- O vacancy with added 2 H near the interface of SiO2 on relaxed Si0.25Ge0.75(001), 0.0 Å deep in a-SiO2, measured from interface 1: r²SCAN (remark: one site in one model; not checked against measurements) binding energy (positive if bound) relative to 2 separate atoms of interstitial H 8.6 Å into the Si0.25Ge0.75 (Fermi level at the VBM of Si0.25Ge0.75) 2.60 eV, binding energy (positive if bound) relative to 2 separate atoms of interstitial H 8.6 Å into the Si0.25Ge0.75 (Fermi level at mid-gap of Si0.25Ge0.75) 2.80 eV, binding energy (positive if bound) relative to 2 separate atoms of interstitial H 8.6 Å into the Si0.25Ge0.75 (Fermi level at the CBM of Si0.25Ge0.75) 2.32 eV